Calculated properties

CaCu₄Zn₄(101) (I4/m) (film thickness 11.4 Å) was studied in HSE06, where its DOS within ~0.2 eV of EF equals 0.354 states/eV per atom. Within LDA, MnCoPtAl (F4̄3m) is found to have a DOS within ~0.2 eV of EF of 0.331 states/eV per atom, an average vF of 5.402 10⁵ m/s, a spin polarisation of the electronic states near the Fermi level of 34.73 % and a largest local spin magnetic moment μ_spin of 3.438 μ_B. Within PBEsol, Li₂AuSn₂(001) (I4₁/amd) (film thickness 9.8 Å) (remark: doubtful) is found to have a DOS within ~0.2 eV of EF of 0.468 states/eV per atom. TiNiSi (P6̄2m) was studied in BEEF-vdW, where its DOS within ~0.2 eV of EF equals 0.657 states/eV per atom. Within r2SCAN, RuIr₈(110) (I4/mmm) (film thickness 17.2 Å) is found to have a DOS within ~0.2 eV of EF of 0.871 states/eV per atom. Within HSE06, V₆Au(101̄0) (R3̄) (film thickness 12.9 Å) is found to have a DOS within ~0.2 eV of EF of 0.659 states/eV per atom. Within HSE12, Pd₃Au₃Cu₂(100) (Immm) (film thickness 7.8 Å) is found to have a DOS within ~0.2 eV of EF of 0.232 states/eV per atom. Within AM05, the (100) surface of W2TiVO8 (Imm2) (10.1 Å film) is found to have a DOS within ~0.2 eV of EF of 0.389 states/eV per atom, a spin polarisation of the electronic states near the Fermi level of 9.87 % and a largest local spin magnetic moment μ_spin of 0.649 μ_B. ScFeSi(100) (P4/nmm) (film thickness 5.8 Å) was studied in r2SCAN, where its DOS within ~0.2 eV of EF equals 1.009 states/eV per atom. A (100) film of Au₃CuIn (thickness: approx. 8 Å, indexing: ordered cell, substitution: Sn for outermost In) was studied in LDA, where its DOS within ~0.2 eV of EF equals 0.391 states/eV per atom. Within HSE12s, the (010) surface of Sc6SbSe5 (C2/m) (17.4 Å film) is found to have a DOS within ~0.2 eV of EF of 0.407 states/eV per atom. Within MS-PBEl, MoP2 (Cmc21) is found to have a DOS within ~0.2 eV of EF of 0.159 states/eV per atom.